Relaxed structures from a DFT study of the reaction Si-N + H2 → Si-H + H-N of one molecule with one Si-N bond in amorphous Si4O5N2

They can include metastable forms, forms that only their symmetry keeps from distorting, and reference structures, such as a clean host or a free molecule. Many lattices were held, and may come from another functional. Learned potentials proposed many of the starting structures, and made any amorphous part.

A cell of the film after the reaction (2 H, 20 N, 50 O and 40 Si atoms), relaxed in r2SCAN+rVV10:
112
Lattice="11.6314 -0.2561 0.1706 -0.2457 10.8403 -0.216 0.1691 -0.2202 11.2723" pbc="T T T"
Si 8.284 3.332 0.145
O 3.501 6.299 0.104
O 6.782 9.909 0.169
N 11.138 9.062 0.451
N 8.271 8.069 0.66
O 5.213 1.064 0.794
O 7.901 4.766 0.837
O 1.944 8.135 0.822
O 10.681 0.724 1
O 5.388 4.932 1
N 2.579 1.954 1.3
Si 9.782 8.448 1.345
O 8.896 2.444 1.354
Si 2.959 7.047 1.449
Si 0.565 8.672 1.482
Si 7.553 9.459 1.569
O 0.045 3.078 1.844
Si 4.045 1.378 1.909
Si 6.726 5.026 1.903
Si 10.316 1.906 2.001
N 10.819 7.414 2.237
Si 1.508 2.618 2.45
O 4.231 7.551 2.367
N 9.03 9.683 2.372
O 2.053 6.244 2.502
O 6.66 6.481 2.602
O 6.392 9.728 2.65
O 4.548 2.621 2.814
N 1.046 9.542 2.842
O 3.752 0.126 2.95
O 6.8 3.917 3.07
O 1.986 3.872 3.379
Si 5.316 6.931 3.405
N 1.363 1.36 3.612
N 10.135 1.363 3.606
Si 2.315 -0.075 3.697
O 6.628 1.392 3.671
Si 5.849 2.791 3.722
O 11.425 5.177 3.711
Si 1.422 5.333 3.672
Si 10.654 6.612 3.728
Si 9.58 -0.248 3.997
Si 6.698 -0.135 4.15
O 4.675 5.635 4.19
O 9.112 6.38 4.224
Si 0.322 9.401 4.42
Si 11.522 1.097 4.638
O 5.892 7.892 4.565
N 10.714 10.3 4.772
N 7.931 10.551 4.78
N 11.513 7.55 4.914
O 5.216 10.335 4.896
N 1.794 10.105 5.13
O 1.728 5.888 5.196
N 5.422 3.24 5.326
Si 5.373 4.976 5.513
O 6.865 5.587 5.559
Si 8.452 5.8 5.598
Si 5.262 8.895 5.64
O 0.094 2.287 5.758
O 9.104 4.346 5.865
O 3.775 8.435 5.937
Si 0.775 6.98 5.952
O 9.098 1.859 6.428
Si 8.191 0.543 6.499
Si 2.501 9.285 6.464
O 6.735 1.21 6.702
Si 5.446 2.17 6.671
O 4.589 5.406 6.871
O 8.782 6.768 6.858
O 1.495 8.09 6.881
O 4.265 1.094 7.018
O 6.079 9.004 7.015
Si 9.099 3.328 7.106
O 11.323 6.082 7.125
Si 11.549 1.956 7.533
N 8.285 10.424 7.671
Si 10.077 6.869 7.837
O 11.112 0.4 7.881
O 2.986 9.986 7.887
O 1.335 2.609 8.031
N 5.39 3.136 8.046
N 10.513 3.259 8.007
O 10.309 8.479 8.027
O 7.922 3.781 8.161
Si 4.516 4.603 8.282
Si 6.852 9.67 8.274
Si 9.886 10.068 8.258
Si 4.328 0.288 8.451
O 2.988 4.506 8.75
Si 6.626 3.584 9.132
O 9.91 5.847 9.126
N 5.894 -0.102 9.217
Si 1.69 3.646 9.241
O 7.382 8.435 9.201
Si 10.555 4.333 9.348
H 3.99 2.362 9.393
O 0.487 4.683 9.591
N 5.614 4.975 9.571
N 4.058 1.433 9.804
O 9.95 10.231 9.863
O 1.111 0.41 10.36
Si 5.774 1.126 10.511
N 7.01 2.467 10.452
O 2.014 2.745 10.495
O 9.66 3.551 10.455
Si 7.227 8.172 10.78
Si 2.492 1.169 10.933
Si 11.167 10.353 10.944
Si 5.221 5.733 11.045
O 6.023 7.143 11.061
H 3.137 -0.191 11.221

A cell of the film with the gas or its products, at a minimum along the reaction's path (2 H, 20 N, 50 O and 40 Si atoms), relaxed in r2SCAN+rVV10:
112
Lattice="11.6007 0.2662 -0.1371 0.2662 11.3805 0.1104 -0.1371 0.1104 11.2703" pbc="T T T"
O 8.348 3.048 0.258
N 5.756 4.007 0.401
Si 4.771 7.82 0.421
Si 4.131 3.36 0.545
O 10.58 6.369 0.474
O 5.889 6.659 0.532
O 3.046 4.561 0.592
Si 2.254 5.963 0.807
O 3.338 7.16 0.777
O 10.116 9.159 0.967
Si 4.379 10.604 1.052
Si 7.153 3.473 1.282
O 4.845 9.099 1.401
N 0.157 0.623 1.527
O 5.235 0.164 1.577
N 9.044 11.549 1.602
O 2.958 11.047 1.677
O 4.073 2.54 1.935
Si 11.11 5.946 1.926
Si 10.235 0.886 2.142
O 10.752 4.366 2.16
N 1.242 5.898 2.246
Si 9.422 9.991 2.18
N 6.687 2.191 2.281
O 8.04 4.423 2.312
Si 1.504 0.074 2.538
Si 5.169 1.482 2.505
Si 7.899 1.099 2.748
O 10.187 6.802 2.932
N 9.403 2.096 2.967
Si 9.423 3.818 2.954
O 10.672 10.742 3.164
N 8.727 9.065 3.404
O 1.48 10.097 3.542
O 1.845 1.237 3.587
O 2.168 3.82 3.739
Si 1.776 5.383 3.829
O 4.623 1.06 3.95
N 7.522 11.462 3.943
O 6.266 8.62 3.967
Si 9.724 7.852 4.05
Si 7.35 9.881 4.258
Si 11.746 10.093 4.28
O 3.06 6.197 4.42
O 9.66 4.377 4.462
Si 1.895 2.484 4.62
N 11.246 8.521 4.699
N 0.477 5.548 5.004
Si 11.082 4.435 5.236
O 8.946 7.124 5.254
N 0.389 2.691 5.381
Si 4.26 0.974 5.49
O 11.627 11.169 5.463
Si 5.892 8.411 5.551
O 4.313 8.179 5.692
N 3.13 2.248 5.822
Si 3.344 6.915 5.865
Si 0.381 7.05 5.895
N 6.767 9.817 5.958
O 3.64 11.028 5.995
O 1.89 7.505 6.308
O 6.612 7.194 6.391
O 5.57 0.936 6.455
Si 8.2 7.156 6.707
N 10.781 4.279 6.925
O 4.023 5.905 6.936
Si 0.079 2.564 7.091
Si 6.739 11.052 7.107
Si 11.671 11.218 7.075
N 11.045 7.149 7.187
O 11.07 1.375 7.404
Si 2.943 2.48 7.516
Si 3.12 10.901 7.533
N 8.654 5.811 7.638
O 8.753 8.438 7.57
O 1.562 10.555 7.639
O 8.232 11.531 7.628
O 10.761 10.032 7.663
O 6.282 4.57 7.786
Si 10.359 5.641 7.794
O 1.425 2.897 7.918
Si 10.324 8.513 8.021
O 3.925 3.59 8.101
Si 4.727 4.974 8.059
O 3.916 9.694 8.227
N 3.165 0.98 8.311
H 1.752 5.138 8.426
H 1.907 5.862 8.481
Si 7.682 4.806 8.587
N 6.328 10.616 8.799
O 8.561 3.479 8.952
Si 7.892 11.206 9.216
O 10.788 5.553 9.349
Si 4.898 9.978 9.489
O 4.699 5.637 9.56
N 10.658 8.28 9.713
O 7.755 1.197 9.933
Si 2.964 1.026 10.025
O 7.288 5.527 10.009
O 8.819 10.136 9.988
Si 8.745 2.441 10.197
O 4.965 8.53 10.214
Si 11.178 6.765 10.347
O 1.361 1.003 10.418
O 10.309 1.979 10.434
O 3.578 2.403 10.65
O 11.323 10.835 10.571
N 4.089 10.999 10.647
Si 5.842 5.548 10.738
Si 10.208 9.652 10.655
O 1.157 6.408 10.817
Si -0.09 0.691 11.043

A cell of the film after the reaction (2 H, 20 N, 50 O and 40 Si atoms), relaxed in r2SCAN+rVV10:
112
Lattice="11.6007 0.2662 -0.1371 0.2662 11.3805 0.1104 -0.1371 0.1104 11.2703" pbc="T T T"
O 8.335 3.053 0.214
N 5.739 4.136 0.362
O 10.586 6.271 0.48
O 3.076 4.772 0.602
Si 4.771 7.967 0.557
Si 4.114 3.554 0.659
O 5.914 6.824 0.692
Si 2.24 6.117 0.885
O 3.314 7.338 0.929
O 10.202 9.102 1.03
Si 7.095 3.451 1.186
Si 4.207 10.671 1.214
N 11.548 0.767 1.303
O 4.921 9.255 1.528
O 2.602 10.665 1.488
N 8.929 11.429 1.53
N 6.553 2.065 1.992
Si 11.067 5.892 1.963
Si 10.069 0.823 2.095
O 4.484 0.348 2.155
O 4.102 2.96 2.155
O 10.673 4.315 2.22
Si 9.351 9.906 2.164
O 7.919 4.36 2.294
N 1.204 5.889 2.305
Si 1.572 11.336 2.506
Si 7.708 0.983 2.582
Si 5.035 1.75 2.692
N 9.215 2.028 2.896
Si 9.294 3.756 2.947
O 10.105 6.762 2.928
O 1.706 1.317 3.144
O 10.518 10.724 3.182
N 8.622 8.997 3.38
O 1.331 10.156 3.63
N 7.238 11.359 3.732
O 2.125 3.787 3.862
Si 1.725 5.351 3.894
Si 9.632 7.803 4.054
O 6.17 8.512 4.054
Si 7.228 9.81 4.208
O 4.908 1.823 4.279
Si 11.579 10.1 4.317
Si 1.604 2.342 4.396
O 9.472 4.364 4.449
O 3.013 6.15 4.528
N 11.136 8.502 4.705
N 0.37 5.524 4.999
N 0.134 2.636 5.215
Si 10.914 4.423 5.19
O 8.874 7.085 5.28
H 2.417 1.698 5.388
O 11.372 11.168 5.489
Si 5.866 8.396 5.66
Si 4.81 1.455 5.824
O 4.276 8.195 5.834
H 4.084 3.645 5.863
Si 3.27 6.944 5.947
Si 0.303 7.031 5.881
N 6.801 9.799 5.959
O 3.831 0.163 6.13
O 1.798 7.544 6.283
O 6.208 1.05 6.514
N 4.124 2.856 6.501
O 6.599 7.224 6.547
Si 8.21 7.187 6.772
N 10.722 4.247 6.896
Si 0.085 2.563 6.969
O 3.888 5.951 7.078
Si 11.75 11.26 7.052
N 11.045 7.099 7.207
Si 6.957 10.973 7.162
O 1.746 10.879 7.27
O 11.128 1.403 7.428
O 8.85 8.49 7.547
O 1.509 2.994 7.589
Si 3.269 11.247 7.601
N 8.631 5.835 7.713
O 11.082 9.954 7.739
Si 3.098 2.807 7.841
Si 10.345 5.599 7.814
O 8.47 11.238 7.777
O 6.128 4.665 8.008
Si 10.416 8.5 8.038
Si 4.611 5.2 8.33
O 3.843 9.966 8.386
N 3.213 1.244 8.525
Si 7.607 4.886 8.681
O 3.584 4.028 8.784
N 6.359 10.626 8.832
O 8.449 3.511 8.946
O 10.869 5.51 9.347
Si 7.936 11.104 9.329
Si 4.904 10.13 9.609
O 4.769 6.068 9.695
N 10.632 8.229 9.739
O 7.779 1.159 9.926
Si 8.714 2.447 10.145
O 7.334 5.652 10.117
Si 2.947 1.132 10.212
O 8.717 10.008 10.205
O 10.283 2.002 10.34
O 4.911 8.685 10.34
Si 11.189 6.729 10.368
O 1.315 0.985 10.456
O 11.232 10.815 10.466
Si 10.194 9.582 10.702
Si 11.419 0.927 10.838
N 4.202 11.187 10.823
Si 5.886 5.755 10.851
O 1.164 6.523 10.87
O 3.445 2.465 10.975

A cell of the film with the gas or its products, at a minimum along the reaction's path (2 H, 20 N, 50 O and 40 Si atoms), relaxed in r2SCAN+rVV10:
112
Lattice="11.5754 -0.0399 0.2041 -0.0436 11.2367 -0.0769 0.205 -0.0752 11.602" pbc="T T T"
Si 11.46 6.32 0.24
N 1.126 5.177 0.255
O 4.784 6.061 0.324
O 3.164 8.803 0.265
O 0.636 7.789 0.37
O 8.929 8.035 0.418
O 8.913 1.291 0.51
Si 10.373 0.587 0.671
O 6.277 1.012 0.993
Si 1.947 8.338 1.211
O 6.053 8.804 1.36
N 10.269 6.003 1.512
Si 2.395 0.131 1.75
Si 4.134 6.049 1.816
Si 1.803 5.432 1.883
N 2.637 6.938 1.944
Si 9.44 7.513 1.868
O 11.087 3.181 1.999
N 1.46 9.845 1.981
O 3.932 11.116 2.015
N 3.243 4.512 2.159
N 10.957 0.415 2.289
Si 5.283 0.843 2.273
N 1.888 1.694 2.415
O 10.465 8.721 2.389
Si 0.162 1.931 2.648
Si 10.683 4.684 2.588
O 4.64 2.273 2.702
O 5.334 6.647 2.739
Si 6.405 7.886 2.65
Si 11.415 10.021 2.707
Si 3.161 2.925 2.936
N 8.075 7.355 2.882
N 0.591 5.337 3.087
O 6.149 0.15 3.43
O 9.627 4.337 3.798
N 6.484 8.771 4.143
O 11.511 10.13 4.322
N 11.405 2.381 4.492
Si 8.025 8.041 4.475
N 2.725 3.111 4.592
O 9.07 9.246 4.621
Si 6.22 10.377 4.607
Si 0.531 5.874 4.715
H 2.789 10.87 4.697
O 8.648 2.015 4.79
H 2.101 11.136 4.796
Si 9.844 3.116 4.868
Si 1.106 3.04 5.248
O 10.611 6.531 5.275
Si 10.298 9.978 5.349
N 1.344 7.161 5.497
O 7.37 11.052 5.543
O 4.953 10.441 5.606
O 0.684 4.563 5.653
O 8.078 7.008 5.71
O 9.968 0.16 6.031
Si 8.528 0.895 5.986
O 4.535 1.722 6.095
Si 3.296 2.74 6.185
O 9.815 3.603 6.427
Si 11.325 7.531 6.375
O 10.707 8.995 6.539
N 1.674 2.319 6.704
Si 4.804 0.321 6.835
Si 1.868 7.242 7.13
O 3.782 3.872 7.244
O 2.596 8.668 7.188
Si 7.976 6.695 7.288
N 8.406 1.588 7.542
O 7.171 5.318 7.551
O 3.442 11.117 7.558
O 2.8 6.133 7.759
N 0.263 7.283 7.792
O 5.999 0.439 7.92
Si 9.54 2.86 7.866
O 7.1 7.906 7.88
O 9.377 6.611 8.099
Si 3.417 9.62 8.14
Si 1.01 2.476 8.28
O 4.942 9.12 8.325
O 10.958 2.358 8.437
O 6.307 2.983 8.437
Si 2.982 4.676 8.401
Si 7.01 1.522 8.537
Si 7.2 4.282 8.799
O 8.768 3.814 8.946
Si 5.879 7.967 8.91
N 1.53 3.951 9.02
Si 10.54 7.23 9.093
O 1.606 1.26 9.207
O 5.011 6.641 9.164
O 2.768 9.666 9.594
O 9.854 8.622 9.653
N 3.658 4.695 9.993
O 7.354 1.291 10.102
O 6.552 4.873 10.162
Si 5.066 5.543 10.376
O 10.973 6.322 10.383
O 6.506 8.138 10.391
Si 2.159 4.138 10.66
Si 1.682 1.298 10.825
Si 3.498 10.06 10.97
O 5.122 10.269 10.986
Si 9.313 9.253 11.059
N 7.851 10.182 11.244
O 2.352 2.687 11.326
Si 7.702 0.641 11.541
O 11.694 1.332 11.465
Si 6.384 9.328 11.455
N 2.614 0.124 11.62
O 10.48 10.25 11.577

A cell of the film after the reaction (2 H, 20 N, 50 O and 40 Si atoms), relaxed in r2SCAN+rVV10:
112
Lattice="11.5754 -0.0399 0.2041 -0.0436 11.2367 -0.0769 0.205 -0.0752 11.602" pbc="T T T"
O 3.185 8.792 0.212
N 1.161 5.183 0.285
Si 11.493 6.317 0.253
O 4.904 6.054 0.359
O 0.667 7.79 0.368
O 8.935 8.019 0.413
O 8.945 1.263 0.498
Si 10.4 0.548 0.615
O 6.309 0.995 0.971
Si 1.995 8.326 1.192
O 6.046 8.804 1.346
N 10.297 6.004 1.526
Si 2.446 0.123 1.76
Si 4.182 6.043 1.822
Si 1.846 5.431 1.91
N 2.685 6.936 1.93
Si 9.447 7.506 1.863
O 11.129 3.186 1.983
N 1.517 9.827 1.98
O 3.978 11.112 2.04
N 11.008 0.372 2.217
N 3.295 4.518 2.161
Si 5.337 0.84 2.264
N 1.927 1.706 2.406
O 10.487 8.713 2.363
Si 0.191 1.902 2.526
O 4.709 2.283 2.643
Si 10.725 4.688 2.584
Si 6.405 7.898 2.644
Si 11.462 9.993 2.67
O 5.35 6.655 2.772
N 8.074 7.358 2.871
Si 3.246 2.939 2.957
N 0.63 5.294 3.097
O 6.242 0.161 3.405
O 9.638 4.292 3.759
N 6.476 8.776 4.148
O 11.533 10.129 4.284
N 11.236 2.158 4.433
Si 8.013 8.029 4.469
N 2.895 3.109 4.612
O 9.082 9.216 4.579
Si 6.232 10.396 4.597
H 11.058 1.203 4.782
O 8.607 1.954 4.827
Si 0.587 5.571 4.802
H 1.491 1.068 4.941
Si 9.761 3.107 4.859
Si 1.299 2.535 5.224
Si 10.34 9.87 5.313
O 10.658 6.247 5.368
O 0.635 4.121 5.468
O 4.93 10.59 5.529
N 1.393 6.856 5.613
O 7.401 10.973 5.578
O 8.111 6.99 5.7
O 10.009 0.069 6.004
Si 8.555 0.818 6.018
Si 3.449 2.935 6.247
O 4.684 1.889 6.271
O 9.743 3.585 6.408
Si 11.347 7.313 6.395
O 10.769 8.81 6.413
Si 4.833 0.396 6.839
N 1.925 2.419 6.844
O 2.5 8.714 7.124
O 3.884 4.162 7.23
Si 1.876 7.228 7.216
Si 7.995 6.67 7.281
O 3.48 11.122 7.532
N 8.495 1.506 7.577
O 7.215 5.283 7.563
N 0.262 7.246 7.836
O 6.05 0.384 7.924
Si 9.604 2.826 7.857
O 7.116 7.887 7.859
O 2.833 6.312 8.075
O 9.395 6.58 8.093
Si 3.397 9.615 8.077
O 11.075 2.396 8.346
Si 1.132 2.546 8.31
O 4.883 8.999 8.253
O 6.381 2.944 8.412
Si 7.063 1.475 8.533
Si 3.067 4.776 8.495
Si 7.268 4.237 8.805
O 8.836 3.768 8.947
Si 5.882 7.921 8.88
N 1.607 4.015 9.081
Si 10.534 7.203 9.111
O 1.662 1.299 9.241
O 5.143 6.53 9.168
O 2.777 9.693 9.549
O 9.821 8.591 9.633
O 7.392 1.272 10.101
N 3.752 4.658 10.08
O 6.65 4.788 10.201
Si 5.179 5.486 10.424
O 10.966 6.315 10.415
O 6.488 8.158 10.36
Si 2.225 4.145 10.719
Si 1.719 1.31 10.847
Si 3.506 10.061 10.931
Si 9.307 9.227 11.042
O 5.128 10.283 10.958
N 7.86 10.163 11.242
O 2.373 2.69 11.385
Si 6.378 9.331 11.438
Si 7.732 0.62 11.533
O 11.716 1.336 11.452
O 10.499 10.223 11.508
N 2.639 0.118 11.63
